{"compound": "MgH₄O₂I₂", "space_group": "C2/m", "system": "S substituting for I, 1-in-6 replacement", "method": "GGA-PBEsol", "total magnetic moment per cell [μ_B]": 1, "maximum local spin moment [μ_B]": 0.629}
{"compound": "CaAgRhH6", "space_group": "F-43m", "system": "neutral H vacancy, 72-atom cell", "method": "GGA-PBEsol", "remark": "doubtful: the moment doesn't fit the electron count, so bands are partly filled on this k-mesh", "total magnetic moment per cell [μ_B]": 0.556, "maximum local spin moment [μ_B]": 0.076}